DFT results

harmonic transition-state theory on RPBE//rev-vdW-DF2 run on carbon-depositing step CH2CH(C)O* → CH2CHO* + C* on the (321) face of molybdenum finished: log10 of the forward rate constant in s⁻¹ at 200 °C = 8.0, log10 of the forward rate constant in s⁻¹ at 300 °C = 8.9, log10 of the forward rate constant in s⁻¹ at 400 °C = 9.6, 300 °C reverse rate constant per site at unit coverages, log10(k/s⁻¹) = 7.6
harmonic transition-state theory on rev-vdW-DF2 run on the reaction CH3C(C)C(CH2)CH3* → CH3C(CH2)C(C)CH2* + H* on Ru(10-15) (remark: this method missed its lab check on barriers) finished: log10 of the forward rate constant in s⁻¹ at 200 °C = 12.1, log10 of the forward rate constant in s⁻¹ at 300 °C = 12.2, log10 of the forward rate constant in s⁻¹ at 400 °C = 12.3, 300 °C reverse rate constant per site at unit coverages, log10(k/s⁻¹) = 7.6
harmonic transition-state theory on rev-vdW-DF2 run on reaction Rh(acac)(cod)* → Rh(cyclo[CH2CH2CHCHCH2CHCHCH])(acac)* + H* on Rh(111) precovered with 5.1 H per nm², 1.57 nm² cell, acac: acetylacetonate, cod: 1,5-cyclooctadiene (remark: this method missed its lab check on clean surfaces' barriers; may be too fast, as any rise to the separated fragments isn't counted) finished: log10 of the forward rate constant in s⁻¹ at 200 °C = 5.3, log10 of the forward rate constant in s⁻¹ at 300 °C = 6.6, log10 of the forward rate constant in s⁻¹ at 400 °C = 7.5
harmonic transition-state theory on r²SCAN+rVV10//rev-vdW-DF2 run on the reaction cyclo[C(CH3)(NCH3)N(CH3)SiH]* → SiHC(CH3)(NCH3)2* on Ir(111) (remark: the same calculation in rev-vdW-DF2 missed its lab check on barriers; a bond is so stretched that an adsorbate may be little more than its pieces; only an estimate, as no saddle converged; a reactant or product has no intact minimum; further bonds break past the saddle) finished: log10 of the forward rate constant in s⁻¹ at 200 °C = -0.2, log10 of the forward rate constant in s⁻¹ at 300 °C = 1.8, log10 of the forward rate constant in s⁻¹ at 400 °C = 3.2